a-Si₀.₃₆Al₀.₃₅Y₀.₂₉O₁.₆₈ by r2SCAN+rVV10 (remark: a learned potential made the glass) → mass density (ρ) 3.538 g/cc, Young's modulus E 106 GPa, average cation coordination 4.92, average nearest-neighbor bond length 1.962 Å, energy of formation ΔEf -3.32 eV per atom
a-In₀.₃₅Sn₀.₃₅Al₀.₃O₁.₆₇₅ by r2SCAN+rVV10 (remark: a learned potential made the glass) → mass density (ρ) 5.917 g/cc, Young's modulus E 127 GPa, average cation coordination 5.45, average nearest-neighbor bond length 2.037 Å, energy of formation ΔEf -2.17 eV per atom
a-Zr₀.₅Pt₀.₃₁Ti₀.₀₉N₀.₁ by r2SCAN meta-GGA (remark: a learned potential made the glass) → mass density (ρ) 10.08 g/cc, mean coordination number 11.5, average nearest-neighbor bond length 2.959 Å, energy of formation ΔEf -0.964 eV per atom
amorphous Ge27Sb20S28Se25 by r2SCAN+rVV10 (remark: a learned potential made the glass) → mass density (ρ) 4.377 g/cc, Young's modulus E 24.5 GPa, mean coordination number 2.76, average nearest-neighbor bond length 2.465 Å, energy of formation ΔEf -0.162 eV per atom
a-Si₀.₃₂Sb₀.₃Te₀.₃₈ by r2SCAN+rVV10 (remark: a learned potential made the glass) → mass density (ρ) 4.868 g/cc, Young's modulus E 26.2 GPa, mean coordination number 2.97, average nearest-neighbor bond length 2.634 Å, energy of formation ΔEf 0.0754 eV per atom
a-Si₀.₇₇Y₀.₂₃O₁.₈₈₅ by r2SCAN+rVV10 (remark: a learned potential made the glass) → mass density (ρ) 2.914 g/cc, Young's modulus E 67.9 GPa, average cation coordination 4.50, average nearest-neighbor bond length 1.838 Å, energy of formation ΔEf -3.16 eV per atom
a-Si₀.₃₈Ge₀.₃₄Al₀.₂₈O₁.₈₆ by r2SCAN+rVV10 (remark: a learned potential made the glass) → mass density (ρ) 2.907 g/cc, Young's modulus E 66.7 GPa, average cation coordination 4.10, average nearest-neighbor bond length 1.709 Å, energy of formation ΔEf -2.55 eV per atom
a-La₀.₅₄Al₀.₂₆Si₀.₂O₁.₆ by a learned potential → mass density (ρ) 4.848 g/cc, number of atoms per unit volume 67.03 atoms/nm³, mean coordination of the cations 5.706
a-Si₀.₁As₀.₂₄Sb₀.₁₂Te₀.₄₂₇Se₀.₁₁₃ by a learned potential → mass density (ρ) 4.976 g/cc, number of atoms per unit volume 30.33 atoms/nm³, mean coordination number 2.692
amorphous In66Ga34 oxide by r2SCAN+rVV10 (remark: a learned potential made the glass) → mass density (ρ) 6.400 g/cc, Young's modulus E 115 GPa, average cation coordination 5.28, average nearest-neighbor bond length 2.081 Å, energy of formation ΔEf -1.86 eV per atom
amorphous Hf42Mg39La19 oxide by r2SCAN+rVV10 (remark: a learned potential made the glass) → mass density (ρ) 6.842 g/cc, Young's modulus E 121 GPa, average cation coordination 5.71, average nearest-neighbor bond length 2.153 Å, energy of formation ΔEf -3.47 eV per atom
a-SiYMgAlOxNy (Si:Y:Mg:Al = 52:21:17:10, O:N = 80:20) by r2SCAN+rVV10 (remark: a learned potential made the glass) → mass density (ρ) 3.439 g/cc, Young's modulus E 120 GPa, average cation coordination 4.76, average nearest-neighbor bond length 1.951 Å, energy of formation ΔEf -2.80 eV per atom
a-Fe₀.₅₉Si₀.₁₄B₀.₂₇ by r2SCAN meta-GGA (remark: a learned potential made the glass) → mass density (ρ) 6.639 g/cc, mean coordination number 11.6, average nearest-neighbor bond length 2.415 Å, energy of formation ΔEf -0.0474 eV per atom
a-Ge₀.₁₆Sb₀.₂₈Te₀.₂₇Se₀.₂₉ by r2SCAN+rVV10 (remark: a learned potential made the glass) → mass density (ρ) 5.393 g/cc, Young's modulus E 22.0 GPa, mean coordination number 2.72, average nearest-neighbor bond length 2.704 Å, energy of formation ΔEf -0.0749 eV per atom
a-Sn₀.₇₅Si₀.₂₅O₂ by r2SCAN+rVV10 (remark: a learned potential made the glass) → mass density (ρ) 5.452 g/cc, Young's modulus E 97.9 GPa, average cation coordination 5.32, average nearest-neighbor bond length 1.984 Å, energy of formation ΔEf -1.98 eV per atom
a-Ge₀.₀₉Se₀.₉₁ by r2SCAN+rVV10 (remark: a learned potential made the glass) → mass density (ρ) 4.172 g/cc, Young's modulus E 11.6 GPa, mean coordination number 2.18, average nearest-neighbor bond length 2.367 Å, energy of formation ΔEf 0.0100 eV per atom
a-Ag₀.₀₅As₀.₀₆Se₀.₈₉ by r2SCAN+rVV10 (remark: a learned potential made the glass) → mass density (ρ) 4.539 g/cc, Young's modulus E 14.5 GPa, mean coordination number 2.30, average nearest-neighbor bond length 2.427 Å, energy of formation ΔEf 0.0736 eV per atom
amorphous Al91Hf9 oxide by r2SCAN+rVV10 (remark: a learned potential made the glass) → mass density (ρ) 3.894 g/cc, Young's modulus E 153 GPa, average cation coordination 4.73, average nearest-neighbor bond length 1.845 Å, energy of formation ΔEf -3.27 eV per atom
a-Ti₀.₂₃Ta₀.₂₂Te₀.₅₅O₂.₁₁ by r2SCAN+rVV10 (remark: a learned potential made the glass) → mass density (ρ) 5.648 g/cc, Young's modulus E 62.3 GPa, average cation coordination 4.74, average nearest-neighbor bond length 1.947 Å, energy of formation ΔEf -2.06 eV per atom
a-Zr₀.₅₆Hf₀.₂₃La₀.₁₃Si₀.₀₈O₁.₉₃₅ by r2SCAN+rVV10 (remark: a learned potential made the glass) → mass density (ρ) 6.231 g/cc, Young's modulus E 128 GPa, average cation coordination 6.27, average nearest-neighbor bond length 2.150 Å, energy of formation ΔEf -3.64 eV per atom
a-Hf₀.₅Al₀.₃Ba₀.₂O₁.₆₅ by r2SCAN+rVV10 (remark: a learned potential made the glass) → mass density (ρ) 6.868 g/cc, Young's modulus E 103 GPa, average cation coordination 6.00, average nearest-neighbor bond length 2.225 Å, energy of formation ΔEf -3.51 eV per atom
a-Ge₀.₂₅Te₀.₄Se₀.₂₁S₀.₁₄ by r2SCAN+rVV10 (remark: a learned potential made the glass) → mass density (ρ) 4.642 g/cc, Young's modulus E 18.1 GPa, mean coordination number 2.55, average nearest-neighbor bond length 2.505 Å, energy of formation ΔEf -0.0805 eV per atom
a-Si₀.₆₄B₀.₃Ge₀.₀₆O₁.₈₅ by r2SCAN+rVV10 (remark: a learned potential made the glass) → mass density (ρ) 2.182 g/cc, Young's modulus E 49.9 GPa, average cation coordination 3.71, average nearest-neighbor bond length 1.566 Å, energy of formation ΔEf -2.76 eV per atom
a-Ge₀.₁₂Si₀.₀₈Te₀.₈ by r2SCAN+rVV10 (remark: a learned potential made the glass) → mass density (ρ) 5.319 g/cc, Young's modulus E 19.6 GPa, mean coordination number 2.50, average nearest-neighbor bond length 2.693 Å, energy of formation ΔEf 0.0695 eV per atom
amorphous Co42Fe39B10P9 by r2SCAN meta-GGA (remark: a learned potential made the glass) → mass density (ρ) 7.723 g/cc, mean coordination number 12.2, average nearest-neighbor bond length 2.486 Å, energy of formation ΔEf -0.0449 eV per atom
a-Hf₀.₈₅Zr₀.₁₅Ox by r2SCAN+rVV10 (remark: a learned potential made the glass) → mass density (ρ) 8.952 g/cc, Young's modulus E 156 GPa, average cation coordination 6.56, average nearest-neighbor bond length 2.114 Å, energy of formation ΔEf -3.72 eV per atom
a-Bi₀.₅₃W₀.₃₈Ti₀.₀₉O₂.₁₁₅ by r2SCAN+rVV10 (remark: a learned potential made the glass) → mass density (ρ) 7.226 g/cc, Young's modulus E 41.6 GPa, average cation coordination 5.43, average nearest-neighbor bond length 2.123 Å, energy of formation ΔEf -1.98 eV per atom
a-In₀.₈₂Ga₀.₁Ge₀.₀₈O₁.₅₄ by r2SCAN+rVV10 (remark: a learned potential made the glass) → mass density (ρ) 6.578 g/cc, Young's modulus E 106 GPa, average cation coordination 5.45, average nearest-neighbor bond length 2.115 Å, energy of formation ΔEf -1.80 eV per atom
a-Hf₀.₉₄Si₀.₀₆O₂ by r2SCAN+rVV10 (remark: a learned potential made the glass) → mass density (ρ) 8.939 g/cc, Young's modulus E 132 GPa, average cation coordination 6.17, average nearest-neighbor bond length 2.082 Å, energy of formation ΔEf -3.66 eV per atom
amorphous Fe52B24Co24 by r2SCAN meta-GGA (remark: a learned potential made the glass) → mass density (ρ) 7.539 g/cc, mean coordination number 12.1, average nearest-neighbor bond length 2.431 Å, energy of formation ΔEf -0.00359 eV per atom
a-In₀.₆₁Ga₀.₃₂Zn₀.₀₇O₁.₄₇ by r2SCAN+rVV10 (remark: a learned potential made the glass) → mass density (ρ) 6.305 g/cc, Young's modulus E 106 GPa, average cation coordination 5.17, average nearest-neighbor bond length 2.070 Å, energy of formation ΔEf -1.84 eV per atom
amorphous Fe75P17Hf8 by r2SCAN meta-GGA (remark: a learned potential made the glass) → mass density (ρ) 8.102 g/cc, mean coordination number 12.3, average nearest-neighbor bond length 2.609 Å, energy of formation ΔEf -0.163 eV per atom